formula  symmetry  case  method  remark  result
clean Mo(110)  -  MoO2Cl2 adsorbed on a full inhibitor layer of N,N-dimethylaniline (bound by PhNMe2 → C8H10N* + ½ H2; 2.0 per nm²), 1.54 nm² surface unit cell  rev-vdW-DF2//r²SCAN+rVV10  not checked against measurements  energy of molecular adsorption, with negative values meaning bound -2.65 eV
the aqueous cleavage of the Ge-H bond of Ge(GeH3)2(OH)-H (a cluster model of germanium) by OH⁻  -  3 further explicit waters, etchant at 1 mol/L, associative path  LC-ωPBE-D3(BJ)/SMD//B3LYP-D4  this method missed its lab check; rough, as its top isn't a saddle; ωB97M-V's barriers for Ge and SiGe are far above those from measured etch rates  maximum Gibbs energy rise from the reactants or any minimum to a later transition state at 25 °C 107.9 kJ/mol; log10 k (Eyring, per bond, k in s⁻¹, 25 °C, 1 M etchant) -6.1
substitutional N at the O site in amorphous Ga2O3  -  Ga–O bond distances of 1.81, 1.87 and 1.92 Å at this oxygen site before the defect is introduced  HSE06  a learned potential made the glass; not checked against measurements, and a related check on crystals missed; one site in one model  O vacancy filling energy relative to ½N2 (q = 0 empty, q = -1 filled, EF at the CBM, negative if exothermic) -0.95 eV; O vacancy filling energy relative to ½N2 (q = +2 empty, q = -1 filled, EF at the CBM, negative if exothermic) -2.10 eV
In-Ga-Zn oxide (amorphous, 1:3:6 metal atomic ratio)  -  O atom (bonded to 1 In, 1 Ga and 2 Zn; 3.74 Å from the defect) at an O vacancy holding one H (charge +1; as H on metal; the missing O was bonded to 1 In, 2 Ga and 1 Zn; nearest metals Ga at 1.8 Å, Zn at 1.9 Å, In at 2.6 Å, Ga at 2.9 Å and Ga at 3.3 Å)  LAK on r²SCAN geometries  such values missed their lab check; a learned potential made the glass; includes a lasting rearrangement of the glass  ¹⁷O C_Q 3.24 MHz
(110) silicon with HfO2 over an interlayer of SiO2  -  O atom (bonded to 2 Si at 1.61 to 1.63 Å with an angle of 134°; 0.4 Å into the amorphous HfO2 from the SiO2/HfO2 interface nearest the channel's upper face) in a stack  HSE06  one small model of the interface  O IAO charge (ground state) -0.91 e
aqueous cleavage of the Zn-O bond of Zn(OH)(H2O)2-OZn(OH)(H2O)2 (a cluster model of an oxide of In, Ga, Zn or Sn, such as IGZO or ITO) by Cl⁻  -  extra explicit H2O: 3, etchant: 1 mol/L, path: alternative to lowest found, mechanism: metal binds incoming group first  r²SCAN-D4/SMD//B3LYP-D4  this method missed its lab check; rough, as a constrained structure stands in for a saddle; the metal has fewer neighbors than in many solids, so may react far more easily than its film; the metal may hold too few waters; ωB97M-V's barriers on metals are below measured ones; forms with a further bridge, which can be much lower, were left out  maximum Gibbs energy rise from the reactants or any minimum to a later transition state at 25 °C 54.0 kJ/mol
the gas-phase reaction Si(CF3)4 → Si(CF3)3 + CF3  -  -  PBE0-D3(BJ)  -  d_reactant(Si-C), leaving ligand 1.935 angstrom; total Wiberg-Mayer bond order to the leaving ligand 0.83; compliance-based force constant of the bond that breaks 251 N/m; Q_Bader(L), L = leaving ligand, reactant geometry -0.69 e; vertical bond dissociation energy, electronic energy only 341 kJ/mol
the gas-phase dissociative ionization e⁻ + CuCl(N2) → CuCl + N2⁺ + 2 e⁻  -  -  PBE0-D3(BJ)//ωB97X-D3(BJ)  not checked against measurements  thermodynamic threshold energy at 0 K 16.84 eV
hydroxyl-covered monoclinic HfO2(001) with 7.6 bridged OH groups per nm²  -  band of the Si-O stretch of O bonded to two Hf and Si (mixed with the skeletal bend at Si bonded to three C and O; one mode per cell) at the reacting site after the step O-H* + SiMe3(NMe2) → O-SiMe3* + HNMe2, 1.1 nm² supercell  r²SCAN+rVV10  the product may have lower forms  average interatomic distance in the bonds that stretch 1.665 angstrom; bond-parallel Cartesian force constant k∥ between the two bonded atoms 20.0 eV/Å²; weight of the assigned motion in the band 53 %
missing O atom with 2 H atoms added, near the boundary of monoclinic HfO2(001) on amorphous SiO2  -  interface 1, 1.5 Å deep in the monoclinic HfO2  r2SCAN  one site in one model; the passivant doesn't stay bonded at the defect; includes a wider rearrangement of the stack; its depth differs with its charge; not checked against measurements  binding energy (positive if bound) relative to 2 free H atoms (Fermi level at the VBM of monoclinic HfO2) 9.05 eV
Ge(100)-(2×1), with one H on each dimer atom  -  band of the Ge-Si stretch of Si bonded to three C and Ge (mixed with the motion of the slab's own bonds; one mode per cell) at the reacting site after the step Ge-H* + SiMe3(NMe2) → Ge-SiMe3* + HNMe2, 1.3 nm² cell  PBEsol  not checked against measurements; the product may have lower forms; rough, from few k-points  in-plane infrared intensity Ix + Iy per cell 10 km/mol
fragmentation of gaseous InHI2⁺ to InI2⁺ and a neutral H atom  -  -  ωB97M-V//ωB97X-D3(BJ)  not checked against measurements  energy of dissociation at 0 K 1.02 eV
gas-phase dissociation SiMe3(OtBu) → SiMe3 + OtBu  -  -  ωB97M-V//ωB97X-D3(BJ)  not checked against measurements  BDE at 0 K 5.13 eV
gaseous VOBr  -  name: bromooxovanadium  ωB97M-V//ωB97X-D3(BJ)  -  V(4s) character of the attached electron's orbital at the anion's equilibrium geometry 51 %; V(3d) character of the attached electron's orbital at the anion's equilibrium geometry 30 %; O(2p) character of the attached electron's orbital at the anion's equilibrium geometry 9 %; proportion of the added electron's orbital lying outside the occupied shells of the free atoms at the optimized anion geometry 9 %; r_rms of the extra electron's orbital in the relaxed anion 1.8 angstrom
trigonal LiNbO3  -  Na incorporated on the Nb sublattice (NaNb)  HSE06  the host's gap is unsure  E(0/1+) - E_VBM 1.78 eV; donor ionization energy (0/1+) 3.45 eV; E(4−/0) - E_VBM 2.00 eV; E_CBM - E(4−/0) 3.23 eV
hydroxylated m-ZrO2(-111) slab with 4.5 bridge-bonded OH per nm² of surface  -  surface Zr atom (bonded to 6 O, and to B of the adsorbate; 1.5 Å below the adsorbate-free surface's top heavy atom) beside reacted B2H6 (rearranged), surface coverage 0.75 nm⁻²  r²SCAN ΔSCF on r²SCAN+rVV10 geometries  its lab check passed, but had no case like this; its calibration, in a metal, may not carry over; other products may be lower; less sure for a transition metal in a compound  Zr 3d5/2 XPS binding energy referred to the vacuum level of the surface before adsorption and calibrated to a single measured peak 186.39 eV
Ce-doped polar orthorhombic Hf0.5Zr0.5O2 (Pca2₁) with Ce on 6.25% of cation sites  -  (111) film, -1% biaxial strain, Hf15Zr15Ce2O64 SQS cell, single domain, axis 1 = long axis, axis 3 ∥ P (fluorite reference)  PBEsol  not checked against measurements  elastic stiffness coefficient c44 (Voigt notation) 84 GPa; elastic stiffness coefficient c55 (Voigt notation) 87 GPa; elastic stiffness coefficient c66 (Voigt notation) 124 GPa
reaction Ti(CH3CH(CH3)O)4* → Ti(CH3CH(CH3)O)3* + CH3CH(CH3)O* on Si-terminated C54-TiSi2(111) precovered with 17.6 Ti per nm²  -  1.82 nm² surface supercell  RPBE//rev-vdW-DF2  only an estimate, as no saddle converged  transition-state energy relative to the gas-phase reactant -1.85 eV; difference in gas-referenced transition-state energy between the covered and clean surfaces (covered − clean) -3.43 eV
Ir  Fm-3m  pulled along [111] under a steady isostatic pressure of 4 GPa, otherwise free to deform, stress and strain zeroed after pressurization  r2SCAN  past the first instability in r2SCAN  effective elastic modulus of the slowest sound wave at tensile strain ε = 10% 86.9 GPa; effective elastic modulus of the slowest sound wave at tensile strain ε = 15% 15.2 GPa
Pca2₁ ZrO2 with 3.12% Sr on cation sites, compensated by vacancies on 1.56% of O sites  -  (001) layer under equibiaxial strain of -2%, one Zr31SrO63 special quasi-random cell, domain-wall-free switching through Pbcm with oxygen displaced across the cation layers  r²SCAN+rVV10  not checked against measurements  polarization switching barrier 115.2 meV per formula unit; E_reversed − E_initial (dopants fixed in place) -0.1 meV per formula unit; c-axis spontaneous polarization, half the polarization change on switching 62.6 μC/cm²
amorphous oxide of In and Ga in the atomic ratio 1:1  -  O atom (of a hydroxyl; neighbours In at 2.26 Å (which has 6 O), In at 2.28 Å (5 O), In at 2.33 Å (6 O); H at 0.980 Å; 0.98 Å from the defect) at interstitial H (charge +1; as a hydroxyl; nearest metals In at 2.7 Å, In at 2.7 Å, Ga at 2.8 Å, In at 2.8 Å and In at 2.9 Å)  r2SCAN  such values missed their lab check; a learned potential made the glass; includes a lasting rearrangement of the glass  ¹⁷O C_Q -5.30 MHz; quadrupolar asymmetry 0.27
gaseous CrO2(SiH2Cl)Cl  -  -  ωB97X-D3(BJ)  a species has a lower, rearranged form  magnitude of the dipole moment 1.57 D
bare AlN(10-10) surface  -  etch step *NH2 + *NH → *N + NH3(g) (NH3 forming from NH2 and a neighbouring NH; once the site has reacted with 3 HCl), surface unit cell of 0.93 nm²  RPBE//r²SCAN+rVV10  not checked against measurements; the initial surface may have a lower form  Ea 2.93 eV; activation energy of the reverse reaction, measured from the adsorbed products 0.33 eV
a-InGaZnO4 cooled at a rate of 270 × 10¹² K/s  -  In atom (bonded to 6 O; 3.70 Å from the defect) at an O vacancy holding two H (charge +2; as one H on metal and a hydroxyl; the missing O was bonded to 2 In, 1 Ga and 1 Zn; nearest metals Ga at 1.7 Å, Zn at 2.2 Å, In at 2.3 Å, In at 2.3 Å and In at 3.7 Å)  r2SCAN  not checked against measurements; a learned potential made the glass; without the cell's charged background, about 0.2 eV higher per unit of positive charge; with the core hole its sign may differ  initial-state In 1s core-level binding energy shift relative to the In average in the defect-free film 0.16 eV; initial-state In 1s core-level binding energy shift relative to the same atom in the defect-free structure 0.34 eV
ZrCl⁻ formation by gas-phase elimination of atomic Cl from ZrCl2⁻  -  -  ωB97M-V//ωB97X-D3(BJ)  not checked against measurements  energy of dissociation at 0 K 5.78 eV
gas-phase dissociative ionization e⁻ + AsH2(vinyl) → AsH2 + C2H3⁺ + 2 e⁻  -  -  B2GP-PLYP-D3(BJ)//ωB97X-D3(BJ)  not checked against measurements  thermodynamic threshold energy at 0 K 11.60 eV
Co(acac)2 adsorbed on Co/Si-terminated CoSi(100)  -  acac: acetylacetonate  optB88-vdW//rev-vdW-DF2  the same calculation in rev-vdW-DF2 missed its lab check on binding energies  harmonic ΔG_ads at 200 °C, 10 Pa -1.49 eV; harmonic ΔG_ads at 300 °C, 10 Pa -1.17 eV; harmonic ΔG_ads at 400 °C, 10 Pa -0.86 eV
hydrogenated amorphous silicon nitride (SiN:H) with 20% H (modelled as Si44N62H26)  -  reaction Si-N + CH3OH → Si-OCH3 + H-N of one molecule with one Si-N bond, lowest found in a search over such bonds  r²SCAN+rVV10  this method missed its lab check on reaction energies; the glass is a bond-switching model; includes a lasting rearrangement of the glass  reaction energy ΔE referenced to the isolated molecule and the bare glass, negative if favorable -1.31 eV
bare α-Al2O3(0001)  -  N atom (in C6H18N3Zr; bonded to 2 C and Zr) of reacted ZrCp(NMe2)3 (split into C6H18N3Zr (on Al and O) and C5H5 (on Al)), coverage 0.73 per nm²  r²SCAN ΔSCF on r²SCAN+rVV10 geometries  not checked against measurements; other products may be lower  nitrogen 1s binding energy minus that of nitrogen bonded to 2 carbon atoms and one zirconium atom in gaseous ZrCp(NMe2)3 0.02 eV; initial-state part of the N 1s shift (relative to N bonded to 2 C and Zr in gaseous ZrCp(NMe2)3) 0.83 eV; final-state (screening) part of the N 1s shift (relative to N bonded to 2 C and Zr in gaseous ZrCp(NMe2)3) -0.81 eV
bare TiN(100)  -  HfCl4 adsorbed on a full inhibitor layer of pyridine (bound by pyridine → C5H4N* + ½ H2; 4.5 per nm²), 1.78 nm² cell  r²SCAN+rVV10  -  shortest distance from the molecule's Hf to an inhibitor's H 2.91 angstrom; h(Hf) of the precursor above the uppermost heavy atom of the unperturbed layer 2.8 angstrom; Bader net charge of the adsorbate -0.10 e
gaseous Mg(O2CH)2  -  name: bis(formato)magnesium  ωB97M-V without VV10//ωB97X-D3(BJ)  -  permanent electric dipole moment 0.00 D
[001] symmetric tilt Σ13(320) boundary of fcc Rh  -  -  r2SCAN  -  shortest Rh-Rh contact 2.38 angstrom